First-principles data

When tetragonal Sc3Ni2Ru (P4/mmm) is calculated with r2SCAN, the mean atoms-in-molecules (AIM) charge on Sc is 1.48 e, the mean atoms-in-molecules (AIM) charge on Ni is -1.39 e and the mean atoms-in-molecules (AIM) charge on Ru is -1.66 e.
We ran r2SCAN on orthorhombic Ti4InBi (Cmmm) and found that its mean atoms-in-molecules (AIM) charge on Ti is 0.57 e, its mean atoms-in-molecules (AIM) charge on In is -1.06 e and its mean atoms-in-molecules (AIM) charge on Bi is -1.21 e.
When tetragonal NbPd12Cu3 (P4/mmm) is calculated with r2SCAN, the mean atoms-in-molecules (AIM) charge on Nb is 1.57 e, the mean atoms-in-molecules (AIM) charge on Pd is -0.20 e and the mean atoms-in-molecules (AIM) charge on Cu is 0.29 e.
We ran r2SCAN on Y2CuGe2 (C2/m) and found that its mean atoms-in-molecules (AIM) charge on Y is 1.56 e, its mean atoms-in-molecules (AIM) charge on Cu is -0.45 e and its mean atoms-in-molecules (AIM) charge on Ge is -1.34 e.
When monoclinic ordered Ba2.5Sr0.5Bi2 (C2/m) is calculated with r²SCAN+rVV10, the mean atoms-in-molecules (AIM) charge on Ba is 1.22 e, the mean atoms-in-molecules (AIM) charge on Sr is 1.37 e and the mean atoms-in-molecules (AIM) charge on Bi is -1.87 e.
We ran r²SCAN+rVV10 on Sr2Ca3LaTe6 (C2/m) and found that its mean atoms-in-molecules (AIM) charge on Sr is 1.45 e, its mean atoms-in-molecules (AIM) charge on Ca is 1.46 e, its mean atoms-in-molecules (AIM) charge on La is 1.61 e and its mean atoms-in-molecules (AIM) charge on Te is -1.48 e.
When orthorhombic BaEuZnS3 (Cmcm) is calculated with r²SCAN+rVV10, the mean atoms-in-molecules (AIM) charge on Ba is 1.48 e, the mean atoms-in-molecules (AIM) charge on Eu is 1.50 e, the mean atoms-in-molecules (AIM) charge on Zn is 0.81 e and the mean atoms-in-molecules (AIM) charge on S is -1.27 e.
When ScZr3Ni2 (Pmc21) is calculated with r2SCAN, the mean atoms-in-molecules (AIM) charge on Sc is 1.44 e, the mean atoms-in-molecules (AIM) charge on Zr is 0.85 e and the mean atoms-in-molecules (AIM) charge on Ni is -2.00 e.
We ran r2SCAN on La3Ga8Al3 (Immm) and found that its mean atoms-in-molecules (AIM) charge on La is 1.32 e, its mean atoms-in-molecules (AIM) charge on Ga is -0.63 e and its mean atoms-in-molecules (AIM) charge on Al is 0.36 e.
When ScZrCo2 (P4/mmm) is calculated with r2SCAN, the mean atoms-in-molecules (AIM) charge on Sc is 1.47 e, the mean atoms-in-molecules (AIM) charge on Zr is 1.33 e and the mean atoms-in-molecules (AIM) charge on Co is -1.40 e.
When LaGd3S6 (P21/m) is calculated with r2SCAN, the mean atoms-in-molecules (AIM) charge on La is 1.94 e, the mean atoms-in-molecules (AIM) charge on Gd is 1.95 e and the mean atoms-in-molecules (AIM) charge on S is -1.30 e.
We ran r2SCAN on cubic ScNbRuRh (F-43m) and found that its mean atoms-in-molecules (AIM) charge on Sc is 1.55 e, its mean atoms-in-molecules (AIM) charge on Nb is 1.11 e, its mean atoms-in-molecules (AIM) charge on Ru is -1.32 e and its mean atoms-in-molecules (AIM) charge on Rh is -1.34 e.
When orthorhombic LaFeIn2 (Cmcm) is calculated with r2SCAN, the mean atoms-in-molecules (AIM) charge on La is 1.35 e, the mean atoms-in-molecules (AIM) charge on Fe is -0.35 e and the mean atoms-in-molecules (AIM) charge on In is -0.50 e.
When orthorhombic YB (Cmcm) is calculated with r²SCAN+rVV10, the mean atoms-in-molecules (AIM) charge on Y is 1.19 e and the mean atoms-in-molecules (AIM) charge on B is -1.19 e.
We ran r2SCAN on orthorhombic Na2BaOsO5 (Immm) and found that its mean atoms-in-molecules (AIM) charge on Na is 0.89 e, its mean atoms-in-molecules (AIM) charge on Ba is 1.60 e, its mean atoms-in-molecules (AIM) charge on Os is 2.53 e and its mean atoms-in-molecules (AIM) charge on O is -1.18 e.
We ran r2SCAN on orthorhombic La2MgCo2 (Immm) and found that its mean atoms-in-molecules (AIM) charge on La is 1.03 e, its mean atoms-in-molecules (AIM) charge on Mg is 1.05 e and its mean atoms-in-molecules (AIM) charge on Co is -1.56 e.
When orthorhombic TbCr6Ge6 (Amm2) is calculated with r2SCAN, the mean atoms-in-molecules (AIM) charge on Tb is 1.51 e, the mean atoms-in-molecules (AIM) charge on Cr is 0.51 e and the mean atoms-in-molecules (AIM) charge on Ge is -0.76 e.
We ran r2SCAN on W5MoCr4 (P4/mmm) and found that its mean atoms-in-molecules (AIM) charge on W is -0.20 e, its mean atoms-in-molecules (AIM) charge on Mo is 0.02 e and its mean atoms-in-molecules (AIM) charge on Cr is 0.25 e.
We ran r2SCAN on BaPdAl3 (Cmcm) and found that its mean atoms-in-molecules (AIM) charge on Ba is 1.16 e, its mean atoms-in-molecules (AIM) charge on Pd is -2.11 e and its mean atoms-in-molecules (AIM) charge on Al is 0.31 e.
We ran r2SCAN on orthorhombic Mg2Pd5Al (Pbam) and found that its mean atoms-in-molecules (AIM) charge on Mg is 1.61 e, its mean atoms-in-molecules (AIM) charge on Pd is -1.01 e and its mean atoms-in-molecules (AIM) charge on Al is 1.82 e.
When trigonal Sc3Pt2Zn (P-3m1) is calculated with r2SCAN, the mean atoms-in-molecules (AIM) charge on Sc is 1.61 e, the mean atoms-in-molecules (AIM) charge on Pt is -2.11 e and the mean atoms-in-molecules (AIM) charge on Zn is -0.61 e.
When orthorhombic SrIr6In6 (Immm) is calculated with r2SCAN, the mean atoms-in-molecules (AIM) charge on Sr is 1.35 e, the mean atoms-in-molecules (AIM) charge on Ir is -0.84 e and the mean atoms-in-molecules (AIM) charge on In is 0.61 e.
When orthorhombic CuInS2 (Pna21) is calculated with r2SCAN, the mean atoms-in-molecules (AIM) charge on Cu is 0.53 e, the mean atoms-in-molecules (AIM) charge on In is 1.31 e and the mean atoms-in-molecules (AIM) charge on S is -0.92 e.
When triclinic Pd4Cu2Al (P1) is calculated with r2SCAN, the mean atoms-in-molecules (AIM) charge on Pd is -0.52 e, the mean atoms-in-molecules (AIM) charge on Cu is 0.13 e and the mean atoms-in-molecules (AIM) charge on Al is 1.84 e.
When hexagonal CaPt4In6 (P-6m2) is calculated with r2SCAN, the mean atoms-in-molecules (AIM) charge on Ca is 1.47 e, the mean atoms-in-molecules (AIM) charge on Pt is -1.25 e and the mean atoms-in-molecules (AIM) charge on In is 0.59 e.
When cubic NiAlP (F-43m) is calculated with r2SCAN, the mean atoms-in-molecules (AIM) charge on Ni is -1.15 e, the mean atoms-in-molecules (AIM) charge on Al is 2.19 e and the mean atoms-in-molecules (AIM) charge on P is -1.05 e.
When Tb6OsI10 (P-1) is calculated with r²SCAN+rVV10, the mean atoms-in-molecules (AIM) charge on Tb is 1.62 e, the mean atoms-in-molecules (AIM) charge on Os is -2.82 e and the mean atoms-in-molecules (AIM) charge on I is -0.69 e.
When orthorhombic Ca5Pd2Ag2 (Cmce) is calculated with r2SCAN, the mean atoms-in-molecules (AIM) charge on Ca is 1.32 e, the mean atoms-in-molecules (AIM) charge on Pd is -1.79 e and the mean atoms-in-molecules (AIM) charge on Ag is -1.51 e.
We ran r2SCAN on tetragonal Ti3Pd2Pt (P4/mmm) and found that its mean atoms-in-molecules (AIM) charge on Ti is 1.31 e, its mean atoms-in-molecules (AIM) charge on Pd is -1.24 e and its mean atoms-in-molecules (AIM) charge on Pt is -1.45 e.
We ran r2SCAN on EuAu2Si2 (I4/mmm) and found that its mean atoms-in-molecules (AIM) charge on Eu is 1.42 e, its mean atoms-in-molecules (AIM) charge on Au is -0.85 e and its mean atoms-in-molecules (AIM) charge on Si is 0.14 e.
We ran r2SCAN on monoclinic Ba5Pt5Zn2 (C2/m) and found that its mean atoms-in-molecules (AIM) charge on Ba is 1.25 e, its mean atoms-in-molecules (AIM) charge on Pt is -1.28 e and its mean atoms-in-molecules (AIM) charge on Zn is 0.07 e.
When hexagonal Ti2AlB6 (P6/mmm) is calculated with r2SCAN, the mean atoms-in-molecules (AIM) charge on Ti is 1.53 e, the mean atoms-in-molecules (AIM) charge on Al is 2.37 e and the mean atoms-in-molecules (AIM) charge on B is -0.90 e.